| Formula | Symmetry | Functional | Remark | Result |
|---|---|---|---|---|
| NiGaP | F4̄3m | DFT-PBEsol | - | elastic stiffness c44 43.33 GPa; direction-averaged Drude plasma frequency 4.782 eV; (ρλ)_avg over directions 14.17 10⁻¹⁶ Ω m²; ν_VRH 0.392; v_L (polycrystal) 5.345 km/s; v_t (polycrystal) 2.252 km/s |
| BaMg2H6 | P4/mmm | DFT-PBEsol | - | bulk modulus B_0 41 GPa |
| Ru₃CuAl₄ | Pmmm | DFT-PBEsol | - | Debye temperature from elastic constants 545.9 K |
| Mn₇Ir | I4/mmm | DFT-PBEsol | doubtful | softest optical mode frequency at q = 0 (negative if unstable) 135.3 cm-1 |
| Ca₃Cd₂Al | P4/mmm | DFT-PBEsol | - | density of electronic states g(E) within roughly 0.2 eV on either side of the Fermi level 0.547 states/eV per atom; direction-averaged Drude plasma frequency 5.333 eV; ab-plane unscreened plasma frequency 5.484 eV; Drude plasma frequency for light polarized along c 5.018 eV; (ρλ)_avg over directions 13.09 10⁻¹⁶ Ω m²; (ρλ)_ab 12.12 10⁻¹⁶ Ω m² |
| PdAgCu | P3m1 | HSEsol+SOC | - | calculated energy gap 0.0 eV |
| Ta₃Zr₃CN₂ | P3m1 | LDA (VWN) | - | density of electronic states g(E) within roughly 0.2 eV on either side of the Fermi level 0.617 states/eV per atom |
| AgCo7 | P4/mmm | vdW-DF-cx | - | density of electronic states g(E) within roughly 0.2 eV on either side of the Fermi level 1.208 states/eV per atom; spin polarisation in the vicinity of the Fermi level -74.08 %; largest single-site spin moment (m_max) 1.647 Bohr magnetons |